Relaxed structures from a DFT study of the reaction CoCp(CO)2 → Co(C5H5)(CO)* + CO* (dissociative adsorption) on bare TiN(100)

They can include metastable forms and reference structures, such as a clean host or a free molecule. Learned potentials proposed many of the starting structures, and made any amorphous part.

A slab (C7CoH5N52O2Ti52), relaxed in r2SCAN+rVV10 with the first 52 atoms held:
119
Lattice="10.77 0 0 0 10.77 0 0 0 25" pbc="T T F"
N 0 0 6
Ti 2.071 0.414 6
N 4.142 0.828 6
Ti 6.213 1.243 6
N 8.285 1.657 6
Ti 10.356 2.071 6
N 1.657 2.485 6
Ti 3.728 2.9 6
N 5.799 3.314 6
Ti 7.87 3.728 6
N 9.941 4.142 6
Ti 1.243 4.557 6
N 3.314 4.971 6
Ti 5.385 5.385 6
N 7.456 5.799 6
Ti 9.527 6.213 6
N 0.828 6.628 6
Ti 2.9 7.042 6
N 4.971 7.456 6
Ti 7.042 7.87 6
N 9.113 8.285 6
Ti 0.414 8.699 6
N 2.485 9.113 6
Ti 4.557 9.527 6
N 6.628 9.941 6
Ti 8.699 10.356 6
Ti 0 0 8.112
N 2.071 0.414 8.112
Ti 4.142 0.828 8.112
N 6.213 1.243 8.112
Ti 8.285 1.657 8.112
N 10.356 2.071 8.112
Ti 1.657 2.485 8.112
N 3.728 2.9 8.112
Ti 5.799 3.314 8.112
N 7.87 3.728 8.112
Ti 9.941 4.142 8.112
N 1.243 4.557 8.112
Ti 3.314 4.971 8.112
N 5.385 5.385 8.112
Ti 7.456 5.799 8.112
N 9.527 6.213 8.112
Ti 0.828 6.628 8.112
N 2.9 7.042 8.112
Ti 4.971 7.456 8.112
N 7.042 7.87 8.112
Ti 9.113 8.285 8.112
N 0.414 8.699 8.112
Ti 2.485 9.113 8.112
N 4.557 9.527 8.112
Ti 6.628 9.941 8.112
N 8.699 10.356 8.112
Ti 2.07 0.412 10.226
N 4.142 0.829 10.24
Ti 6.213 1.245 10.225
N 8.284 1.661 10.239
Ti 10.353 2.085 10.231
N 1.655 2.488 10.239
Ti 3.724 2.9 10.225
N 5.8 3.316 10.24
Ti 7.879 3.743 10.236
Ti 1.227 4.567 10.234
N 3.314 4.971 10.241
Ti 5.397 5.388 10.228
N 7.459 5.8 10.246
Ti 9.529 6.201 10.247
N 0.827 6.626 10.246
Ti 2.892 7.039 10.23
N 4.971 7.455 10.242
Ti 7.048 7.858 10.233
N 9.115 8.282 10.243
Ti 0.416 8.682 10.233
N 2.485 9.111 10.241
Ti 4.558 9.527 10.227
N 6.629 9.939 10.241
Ti 8.699 10.356 10.224
N 0 10.769 10.24
N 9.941 4.144 10.258
Ti 4.142 0.829 12.235
Ti 8.283 1.657 12.23
Ti 1.658 2.486 12.23
Ti 5.797 3.313 12.232
Ti 3.318 4.97 12.232
Ti 4.97 7.457 12.236
Ti 9.114 8.287 12.236
Ti 2.485 9.114 12.238
Ti 6.628 9.94 12.235
Ti 0 10.767 12.23
Ti 9.942 4.137 12.314
Ti 7.447 5.801 12.293
N 9.525 6.225 12.349
Ti 0.837 6.63 12.292
N 2.071 0.415 12.397
N 6.211 1.242 12.392
N 10.357 2.062 12.371
N 3.728 2.898 12.391
N 7.859 3.713 12.36
N 1.259 4.547 12.359
N 5.377 5.383 12.381
N 2.909 7.044 12.381
N 7.039 7.881 12.384
N 0.414 8.709 12.383
N 4.557 9.529 12.39
N 8.699 10.358 12.395
O 7.61 5.673 14.638
O 0.732 6.454 14.639
H 9.115 1.438 14.975
H 0.976 1.967 14.968
C 8.502 4.993 14.978
C 0.17 5.483 14.977
Co 9.929 4.206 15.492
C 9.637 2.07 15.679
C 0.254 2.349 15.675
C 9.06 2.739 16.796
C 0.534 3.19 16.79
H 1.5 3.6 17.04
H 8.012 2.743 17.052
C 10.086 3.45 17.472
H 9.965 4.063 18.351

A slab (C7CoH5N52O2Ti52, net moment 1 μB), relaxed in r2SCAN+rVV10 with the first 52 atoms held:
119
Lattice="10.77 0 0 0 10.77 0 0 0 25" pbc="T T F"
N 0 0 6
Ti 2.071 0.414 6
N 4.142 0.828 6
Ti 6.213 1.243 6
N 8.285 1.657 6
Ti 10.356 2.071 6
N 1.657 2.485 6
Ti 3.728 2.9 6
N 5.799 3.314 6
Ti 7.87 3.728 6
N 9.941 4.142 6
Ti 1.243 4.557 6
N 3.314 4.971 6
Ti 5.385 5.385 6
N 7.456 5.799 6
Ti 9.527 6.213 6
N 0.828 6.628 6
Ti 2.9 7.042 6
N 4.971 7.456 6
Ti 7.042 7.87 6
N 9.113 8.285 6
Ti 0.414 8.699 6
N 2.485 9.113 6
Ti 4.557 9.527 6
N 6.628 9.941 6
Ti 8.699 10.356 6
Ti 0 0 8.112
N 2.071 0.414 8.112
Ti 4.142 0.828 8.112
N 6.213 1.243 8.112
Ti 8.285 1.657 8.112
N 10.356 2.071 8.112
Ti 1.657 2.485 8.112
N 3.728 2.9 8.112
Ti 5.799 3.314 8.112
N 7.87 3.728 8.112
Ti 9.941 4.142 8.112
N 1.243 4.557 8.112
Ti 3.314 4.971 8.112
N 5.385 5.385 8.112
Ti 7.456 5.799 8.112
N 9.527 6.213 8.112
Ti 0.828 6.628 8.112
N 2.9 7.042 8.112
Ti 4.971 7.456 8.112
N 7.042 7.87 8.112
Ti 9.113 8.285 8.112
N 0.414 8.699 8.112
Ti 2.485 9.113 8.112
N 4.557 9.527 8.112
Ti 6.628 9.941 8.112
N 8.699 10.356 8.112
N -0.001 -0.001 10.239
Ti 2.069 0.411 10.227
N 4.141 0.829 10.24
Ti 6.214 1.246 10.226
N 8.284 1.662 10.242
Ti 10.352 2.089 10.229
N 1.655 2.488 10.24
Ti 3.723 2.9 10.226
N 5.801 3.316 10.241
Ti 7.883 3.746 10.235
Ti 1.222 4.566 10.233
N 3.313 4.971 10.241
Ti 5.399 5.388 10.227
Ti 9.529 6.197 10.243
N 0.826 6.626 10.247
Ti 2.891 7.038 10.231
N 4.971 7.455 10.242
Ti 7.048 7.857 10.232
N 9.114 8.281 10.244
Ti 0.416 8.68 10.233
N 2.485 9.11 10.242
Ti 4.558 9.527 10.228
N 6.63 9.94 10.241
Ti 8.699 10.357 10.225
N 9.941 4.143 10.265
N 7.459 5.8 10.25
Ti 4.142 0.829 12.236
Ti 8.286 1.66 12.238
Ti 1.655 2.485 12.235
Ti 5.797 3.313 12.233
Ti 3.317 4.969 12.231
Ti 4.97 7.456 12.237
Ti 9.113 8.287 12.237
Ti 2.484 9.113 12.239
Ti 6.629 9.943 12.236
Ti 0 10.766 12.23
N 7.859 3.713 12.345
N 1.262 4.545 12.343
Ti 7.448 5.804 12.317
N 9.521 6.227 12.332
Ti 0.836 6.632 12.304
N 2.071 0.414 12.393
N 6.211 1.243 12.39
N 10.358 2.06 12.355
N 3.728 2.898 12.389
Ti 9.946 4.136 12.354
N 5.376 5.383 12.374
N 2.909 7.044 12.38
N 7.038 7.883 12.378
N 0.413 8.707 12.38
N 4.557 9.529 12.388
N 8.699 10.359 12.392
O 7.599 5.674 14.556
O 0.682 6.407 14.585
C 0.062 5.434 14.838
H 9.242 1.239 14.949
H 1.067 1.956 14.861
C 8.362 4.896 15.024
Co 9.894 4.128 15.371
C 9.732 1.93 15.622
C 0.335 2.308 15.575
C 0.585 3.172 16.666
C 9.156 2.524 16.77
H 1.526 3.648 16.895
H 8.117 2.463 17.055
C 10.135 3.342 17.383
H 9.997 3.952 18.261

A slab (C7CoH5N52O2Ti52), relaxed in r2SCAN+rVV10 with the first 52 atoms held:
119
Lattice="10.77 0 0 0 10.77 0 0 0 25" pbc="T T F"
N 0 0 6
Ti 2.071 0.414 6
N 4.142 0.828 6
Ti 6.213 1.243 6
N 8.285 1.657 6
Ti 10.356 2.071 6
N 1.657 2.485 6
Ti 3.728 2.9 6
N 5.799 3.314 6
Ti 7.87 3.728 6
N 9.941 4.142 6
Ti 1.243 4.557 6
N 3.314 4.971 6
Ti 5.385 5.385 6
N 7.456 5.799 6
Ti 9.527 6.213 6
N 0.828 6.628 6
Ti 2.9 7.042 6
N 4.971 7.456 6
Ti 7.042 7.87 6
N 9.113 8.285 6
Ti 0.414 8.699 6
N 2.485 9.113 6
Ti 4.557 9.527 6
N 6.628 9.941 6
Ti 8.699 10.356 6
Ti 0 0 8.112
N 2.071 0.414 8.112
Ti 4.142 0.828 8.112
N 6.213 1.243 8.112
Ti 8.285 1.657 8.112
N 10.356 2.071 8.112
Ti 1.657 2.485 8.112
N 3.728 2.9 8.112
Ti 5.799 3.314 8.112
N 7.87 3.728 8.112
Ti 9.941 4.142 8.112
N 1.243 4.557 8.112
Ti 3.314 4.971 8.112
N 5.385 5.385 8.112
Ti 7.456 5.799 8.112
N 9.527 6.213 8.112
Ti 0.828 6.628 8.112
N 2.9 7.042 8.112
Ti 4.971 7.456 8.112
N 7.042 7.87 8.112
Ti 9.113 8.285 8.112
N 0.414 8.699 8.112
Ti 2.485 9.113 8.112
N 4.557 9.527 8.112
Ti 6.628 9.941 8.112
N 8.699 10.356 8.112
N 0.003 0.002 10.24
Ti 2.082 0.43 10.234
N 4.141 0.83 10.246
Ti 6.197 1.241 10.233
N 8.284 1.657 10.24
Ti 10.37 2.074 10.231
Ti 3.716 2.898 10.246
N 5.796 3.312 10.243
Ti 7.871 3.727 10.224
N 9.945 4.143 10.239
Ti 1.258 4.548 10.236
N 3.315 4.968 10.246
Ti 5.372 5.379 10.233
N 7.454 5.797 10.241
Ti 9.53 6.214 10.225
N 0.83 6.627 10.24
Ti 2.902 7.03 10.228
N 4.97 7.456 10.242
Ti 7.041 7.869 10.227
N 9.113 8.285 10.24
Ti 0.415 8.703 10.225
N 2.486 9.114 10.241
Ti 4.554 9.535 10.23
N 6.626 9.942 10.241
Ti 8.696 10.357 10.226
N 1.658 2.486 10.258
Ti 0 0 12.231
Ti 8.282 1.657 12.23
Ti 5.802 3.313 12.237
Ti 9.942 4.145 12.23
Ti 7.455 5.798 12.235
Ti 0.827 6.631 12.232
Ti 4.971 7.457 12.237
Ti 9.113 8.284 12.235
Ti 2.484 9.11 12.232
Ti 6.629 9.942 12.238
Ti 4.146 0.82 12.294
Ti 1.651 2.485 12.315
N 3.74 2.902 12.347
Ti 3.315 4.98 12.294
N 2.062 0.398 12.359
N 6.224 1.243 12.382
N 10.347 2.069 12.371
N 7.873 3.728 12.395
N 1.228 4.569 12.359
N 5.396 5.388 12.383
N 9.526 6.216 12.391
N 2.897 7.05 12.38
N 7.043 7.87 12.39
N 0.412 8.699 12.391
N 4.559 9.518 12.381
N 8.699 10.356 12.396
O 3.975 0.93 14.627
O 3.192 4.811 14.629
H 9.706 3.209 14.93
H 10.312 0.596 15.025
C 3.001 1.482 14.978
C 2.508 3.923 14.976
Co 1.725 2.496 15.492
C 10.666 1.355 15.707
C 10.348 2.734 15.657
C 0.734 1.14 16.837
C 0.219 3.37 16.756
H 0.192 4.426 16.974
H 1.17 0.197 17.127
C 0.956 2.389 17.474
H 1.557 2.56 18.352

A slab (C7CoH5N52O2Ti52, net moment 1 μB), relaxed in r2SCAN+rVV10 with the first 52 atoms held:
119
Lattice="10.77 0 0 0 10.77 0 0 0 25" pbc="T T F"
N 0 0 6
Ti 2.071 0.414 6
N 4.142 0.828 6
Ti 6.213 1.243 6
N 8.285 1.657 6
Ti 10.356 2.071 6
N 1.657 2.485 6
Ti 3.728 2.9 6
N 5.799 3.314 6
Ti 7.87 3.728 6
N 9.941 4.142 6
Ti 1.243 4.557 6
N 3.314 4.971 6
Ti 5.385 5.385 6
N 7.456 5.799 6
Ti 9.527 6.213 6
N 0.828 6.628 6
Ti 2.9 7.042 6
N 4.971 7.456 6
Ti 7.042 7.87 6
N 9.113 8.285 6
Ti 0.414 8.699 6
N 2.485 9.113 6
Ti 4.557 9.527 6
N 6.628 9.941 6
Ti 8.699 10.356 6
Ti 0 0 8.112
N 2.071 0.414 8.112
Ti 4.142 0.828 8.112
N 6.213 1.243 8.112
Ti 8.285 1.657 8.112
N 10.356 2.071 8.112
Ti 1.657 2.485 8.112
N 3.728 2.9 8.112
Ti 5.799 3.314 8.112
N 7.87 3.728 8.112
Ti 9.941 4.142 8.112
N 1.243 4.557 8.112
Ti 3.314 4.971 8.112
N 5.385 5.385 8.112
Ti 7.456 5.799 8.112
N 9.527 6.213 8.112
Ti 0.828 6.628 8.112
N 2.9 7.042 8.112
Ti 4.971 7.456 8.112
N 7.042 7.87 8.112
Ti 9.113 8.285 8.112
N 0.414 8.699 8.112
Ti 2.485 9.113 8.112
N 4.557 9.527 8.112
Ti 6.628 9.941 8.112
N 8.699 10.356 8.112
N 0.003 0.002 10.24
Ti 2.08 0.435 10.233
N 4.14 0.831 10.247
Ti 6.195 1.241 10.233
N 8.284 1.658 10.239
Ti 10.374 2.075 10.229
Ti 3.711 2.898 10.243
N 5.795 3.312 10.244
Ti 7.872 3.727 10.225
N 9.946 4.143 10.242
Ti 1.26 4.543 10.235
Ti 5.371 5.379 10.232
N 7.454 5.797 10.241
Ti 9.531 6.213 10.226
N 0.831 6.626 10.241
Ti 2.903 7.028 10.227
N 4.97 7.456 10.242
Ti 7.041 7.869 10.228
N 9.113 8.285 10.24
Ti 0.415 8.704 10.226
N 2.485 9.114 10.241
Ti 4.553 9.537 10.231
N 6.625 9.942 10.242
Ti 8.696 10.357 10.227
N 1.658 2.486 10.265
N 3.315 4.968 10.25
Ti -0.001 0.002 12.234
Ti 8.281 1.657 12.23
Ti 5.801 3.314 12.237
Ti 9.945 4.141 12.238
Ti 7.457 5.798 12.236
Ti 0.828 6.63 12.233
Ti 4.97 7.457 12.237
Ti 9.114 8.285 12.236
Ti 2.484 9.11 12.231
Ti 6.627 9.943 12.239
N 2.059 0.395 12.342
Ti 4.146 0.821 12.304
N 3.741 2.906 12.333
N 1.228 4.568 12.344
Ti 3.318 4.978 12.316
N 6.221 1.244 12.381
N 10.345 2.069 12.354
Ti 1.65 2.482 12.355
N 7.873 3.728 12.392
N 5.397 5.389 12.377
N 9.527 6.216 12.39
N 2.897 7.051 12.374
N 7.044 7.87 12.388
N 0.412 8.699 12.389
N 4.558 9.519 12.38
N 8.698 10.356 12.393
O 3.913 0.974 14.585
O 3.191 4.83 14.557
C 2.942 1.596 14.839
H 10.221 0.607 14.858
H 9.515 3.204 14.946
C 2.409 4.067 15.016
Co 1.636 2.54 15.365
C 10.578 1.337 15.571
C 10.205 2.712 15.618
C 0.671 1.084 16.661
C 0.033 3.287 16.764
H 1.142 0.141 16.891
H 10.746 4.326 17.05
C 0.849 2.305 17.376
H 1.46 2.44 18.254

A slab (C7CoH5N52O2Ti52), relaxed in r2SCAN+rVV10 with the first 52 atoms held:
119
Lattice="10.77 0 0 0 10.77 0 0 0 25" pbc="T T F"
N 0 0 6
Ti 2.071 0.414 6
N 4.142 0.828 6
Ti 6.214 1.243 6
N 8.285 1.657 6
Ti 10.356 2.071 6
N 1.657 2.485 6
Ti 3.728 2.9 6
N 5.799 3.314 6
Ti 7.87 3.728 6
N 9.942 4.142 6
Ti 1.243 4.557 6
N 3.314 4.971 6
Ti 5.385 5.385 6
N 7.456 5.799 6
Ti 9.527 6.214 6
N 0.828 6.628 6
Ti 2.9 7.042 6
N 4.971 7.456 6
Ti 7.042 7.87 6
N 9.113 8.285 6
Ti 0.414 8.699 6
N 2.485 9.113 6
Ti 4.557 9.527 6
N 6.628 9.942 6
Ti 8.699 10.356 6
Ti 0 0 8.112
N 2.071 0.414 8.112
Ti 4.142 0.828 8.112
N 6.214 1.243 8.112
Ti 8.285 1.657 8.112
N 10.356 2.071 8.112
Ti 1.657 2.485 8.112
N 3.728 2.9 8.112
Ti 5.799 3.314 8.112
N 7.87 3.728 8.112
Ti 9.942 4.142 8.112
N 1.243 4.557 8.112
Ti 3.314 4.971 8.112
N 5.385 5.385 8.112
Ti 7.456 5.799 8.112
N 9.527 6.214 8.112
Ti 0.828 6.628 8.112
N 2.9 7.042 8.112
Ti 4.971 7.456 8.112
N 7.042 7.87 8.112
Ti 9.113 8.285 8.112
N 0.414 8.699 8.112
Ti 2.485 9.113 8.112
N 4.557 9.527 8.112
Ti 6.628 9.942 8.112
N 8.699 10.356 8.112
N 0 0 10.241
Ti 2.068 0.422 10.23
N 4.14 0.829 10.241
Ti 6.211 1.244 10.226
N 8.287 1.659 10.239
Ti 10.366 2.087 10.234
N 1.656 2.487 10.245
Ti 3.711 2.898 10.232
N 5.798 3.314 10.24
Ti 7.884 3.731 10.23
Ti 1.23 4.555 10.246
N 3.311 4.969 10.243
Ti 5.385 5.384 10.224
N 7.46 5.8 10.239
Ti 9.542 6.205 10.236
N 0.829 6.625 10.246
Ti 2.887 7.036 10.232
N 4.969 7.455 10.241
Ti 7.045 7.871 10.224
N 9.115 8.284 10.24
Ti 0.417 8.687 10.228
N 2.484 9.113 10.242
Ti 4.556 9.526 10.226
N 6.628 9.942 10.24
Ti 8.7 10.36 10.225
N 9.943 4.143 10.258
Ti 4.143 0.829 12.237
Ti 8.285 1.656 12.231
Ti 5.796 3.313 12.23
Ti 3.317 4.97 12.236
Ti 7.456 5.802 12.23
Ti 4.969 7.455 12.235
Ti 9.112 8.288 12.232
Ti 2.486 9.114 12.236
Ti 6.628 9.941 12.235
Ti -0.001 10.767 12.232
Ti 1.66 2.477 12.292
Ti 9.935 4.141 12.314
N 1.254 4.559 12.348
Ti 0.83 6.636 12.293
N 2.073 0.405 12.381
N 6.214 1.243 12.396
N 10.346 2.055 12.359
N 3.738 2.9 12.382
N 7.861 3.726 12.37
N 5.388 5.385 12.395
N 9.512 6.225 12.359
N 2.91 7.045 12.383
N 7.041 7.873 12.391
N 0.412 8.707 12.38
N 4.558 9.527 12.39
N 8.697 10.356 12.391
O 1.484 2.587 14.638
O 0.7 6.472 14.633
H 7.204 4.833 14.927
H 7.845 2.228 15.022
C 0.513 3.153 14.971
C 0.013 5.589 14.983
Co 10.002 4.154 15.49
C 8.189 2.993 15.704
C 7.852 4.367 15.654
C 9.034 2.79 16.832
C 8.486 5.011 16.753
H 8.446 6.067 16.97
H 9.482 1.852 17.122
C 9.237 4.042 17.471
H 9.837 4.221 18.348

A slab (C7CoH5N52O2Ti52, net moment 1 μB), relaxed in r2SCAN+rVV10 with the first 52 atoms held:
119
Lattice="10.77 0 0 0 10.77 0 0 0 25" pbc="T T F"
N 0 0 6
Ti 2.071 0.414 6
N 4.142 0.828 6
Ti 6.214 1.243 6
N 8.285 1.657 6
Ti 10.356 2.071 6
N 1.657 2.485 6
Ti 3.728 2.9 6
N 5.799 3.314 6
Ti 7.87 3.728 6
N 9.942 4.142 6
Ti 1.243 4.557 6
N 3.314 4.971 6
Ti 5.385 5.385 6
N 7.456 5.799 6
Ti 9.527 6.214 6
N 0.828 6.628 6
Ti 2.9 7.042 6
N 4.971 7.456 6
Ti 7.042 7.87 6
N 9.113 8.285 6
Ti 0.414 8.699 6
N 2.485 9.113 6
Ti 4.557 9.527 6
N 6.628 9.942 6
Ti 8.699 10.356 6
Ti 0 0 8.112
N 2.071 0.414 8.112
Ti 4.142 0.828 8.112
N 6.214 1.243 8.112
Ti 8.285 1.657 8.112
N 10.356 2.071 8.112
Ti 1.657 2.485 8.112
N 3.728 2.9 8.112
Ti 5.799 3.314 8.112
N 7.87 3.728 8.112
Ti 9.942 4.142 8.112
N 1.243 4.557 8.112
Ti 3.314 4.971 8.112
N 5.385 5.385 8.112
Ti 7.456 5.799 8.112
N 9.527 6.214 8.112
Ti 0.828 6.628 8.112
N 2.9 7.042 8.112
Ti 4.971 7.456 8.112
N 7.042 7.87 8.112
Ti 9.113 8.285 8.112
N 0.414 8.699 8.112
Ti 2.485 9.113 8.112
N 4.557 9.527 8.112
Ti 6.628 9.942 8.112
N 8.699 10.356 8.112
N 0 0.001 10.241
Ti 2.067 0.423 10.231
N 4.14 0.829 10.242
Ti 6.21 1.244 10.226
N 8.287 1.659 10.24
Ti 10.365 2.092 10.233
N 1.655 2.488 10.247
Ti 3.71 2.898 10.232
N 5.798 3.315 10.239
Ti 7.888 3.732 10.228
Ti 1.226 4.555 10.243
N 3.31 4.969 10.243
Ti 5.387 5.384 10.225
N 7.461 5.8 10.242
Ti 9.545 6.201 10.235
N 0.83 6.625 10.25
Ti 2.886 7.036 10.232
N 4.969 7.454 10.241
Ti 7.046 7.87 10.226
N 9.116 8.283 10.24
Ti 0.417 8.685 10.227
N 2.484 9.113 10.242
Ti 4.556 9.526 10.228
N 6.628 9.942 10.24
Ti 8.699 10.36 10.226
N 9.942 4.143 10.264
Ti 4.142 0.83 12.239
Ti 8.284 1.659 12.234
Ti 5.795 3.314 12.23
Ti 3.316 4.971 12.237
Ti 7.46 5.798 12.238
Ti 4.972 7.455 12.235
Ti 9.112 8.287 12.233
Ti 2.485 9.114 12.237
Ti 6.629 9.942 12.236
Ti 10.768 10.767 12.231
N 10.344 2.052 12.343
Ti 1.661 2.478 12.304
N 1.256 4.563 12.332
N 9.513 6.225 12.345
Ti 0.833 6.636 12.316
N 2.073 0.406 12.38
N 6.213 1.243 12.393
N 3.736 2.901 12.38
N 7.86 3.726 12.355
Ti 9.935 4.139 12.353
N 5.388 5.385 12.392
N 2.912 7.046 12.377
N 7.042 7.873 12.39
N 0.412 8.708 12.374
N 4.558 9.527 12.388
N 8.697 10.356 12.389
O 1.43 2.633 14.585
O 0.711 6.489 14.557
C 0.459 3.254 14.841
H 7.749 2.264 14.864
H 7.04 4.861 14.944
C 10.704 5.724 15.022
Co 9.927 4.199 15.372
C 8.102 2.997 15.577
C 7.728 4.371 15.619
C 8.963 2.748 16.67
C 8.323 4.95 16.765
H 9.435 1.806 16.904
H 8.263 5.99 17.048
C 9.137 3.97 17.382
H 9.745 4.11 18.262

A slab (C7CoH5N52O2Ti52), relaxed in r2SCAN+rVV10 with the first 52 atoms held:
119
Lattice="10.77 0 0 0 10.77 0 0 0 25" pbc="T T F"
N 0 0 6
Ti 2.071 0.414 6
N 4.142 0.828 6
Ti 6.214 1.243 6
N 8.285 1.657 6
Ti 10.356 2.071 6
N 1.657 2.485 6
Ti 3.728 2.9 6
N 5.799 3.314 6
Ti 7.87 3.728 6
N 9.942 4.142 6
Ti 1.243 4.557 6
N 3.314 4.971 6
Ti 5.385 5.385 6
N 7.456 5.799 6
Ti 9.527 6.214 6
N 0.828 6.628 6
Ti 2.9 7.042 6
N 4.971 7.456 6
Ti 7.042 7.87 6
N 9.113 8.285 6
Ti 0.414 8.699 6
N 2.485 9.113 6
Ti 4.557 9.527 6
N 6.628 9.942 6
Ti 8.699 10.356 6
Ti 0 0 8.112
N 2.071 0.414 8.112
Ti 4.142 0.828 8.112
N 6.214 1.243 8.112
Ti 8.285 1.657 8.112
N 10.356 2.071 8.112
Ti 1.657 2.485 8.112
N 3.728 2.9 8.112
Ti 5.799 3.314 8.112
N 7.87 3.728 8.112
Ti 9.942 4.142 8.112
N 1.243 4.557 8.112
Ti 3.314 4.971 8.112
N 5.385 5.385 8.112
Ti 7.456 5.799 8.112
N 9.527 6.214 8.112
Ti 0.828 6.628 8.112
N 2.9 7.042 8.112
Ti 4.971 7.456 8.112
N 7.042 7.87 8.112
Ti 9.113 8.285 8.112
N 0.414 8.699 8.112
Ti 2.485 9.113 8.112
N 4.557 9.527 8.112
Ti 6.628 9.942 8.112
N 8.699 10.356 8.112
N 0.003 0.003 10.237
Ti 2.075 0.421 10.225
N 4.143 0.833 10.245
Ti 6.208 1.268 10.218
N 8.282 1.662 10.242
Ti 10.352 2.075 10.224
N 1.662 2.491 10.244
Ti 3.749 2.933 10.238
N 5.798 3.313 10.239
Ti 7.84 3.734 10.234
N 9.941 4.144 10.246
Ti 1.268 4.563 10.223
N 3.312 4.973 10.241
Ti 9.518 6.21 10.237
N 0.831 6.628 10.245
Ti 2.916 7.022 10.236
Ti 7.037 7.854 10.223
N 9.115 8.284 10.236
Ti 0.422 8.701 10.22
N 2.491 9.11 10.243
Ti 4.559 9.514 10.236
N 6.628 9.945 10.239
Ti 8.702 10.356 10.222
Ti 5.371 5.366 10.254
N 7.449 5.797 10.253
N 4.974 7.448 10.254
Ti 0.006 0.007 12.233
Ti 4.146 0.814 12.237
Ti 8.288 1.653 12.236
Ti 1.652 2.49 12.236
Ti 9.937 4.137 12.236
Ti 0.817 6.624 12.239
Ti 9.121 8.299 12.225
Ti 2.485 9.112 12.237
Ti 6.637 9.947 12.224
N 6.226 1.215 12.33
N 3.711 2.874 12.328
N 1.214 4.554 12.335
Ti 7.488 5.812 12.282
Ti 4.976 7.49 12.282
N 7.059 7.891 12.336
N 2.071 0.418 12.382
N 10.357 2.074 12.386
Ti 5.809 3.327 12.399
N 7.887 3.727 12.382
Ti 3.323 4.994 12.402
N 5.388 5.39 12.406
N 9.537 6.223 12.407
N 2.891 7.059 12.382
N 0.418 8.707 12.381
N 4.563 9.537 12.407
N 8.704 10.36 12.387
Co 5.247 5.171 14.362
C 5.529 3.189 14.499
C 3.311 4.697 14.506
H 7.937 6.72 14.636
H 5.677 8.236 14.657
C 6.981 6.445 15.064
C 5.791 7.244 15.077
O 5.433 2.513 15.456
O 2.72 4.369 15.469
C 6.745 5.31 15.881
C 4.842 6.591 15.903
H 7.451 4.517 16.078
H 3.845 6.943 16.119
C 5.427 5.397 16.406
H 4.948 4.674 17.046
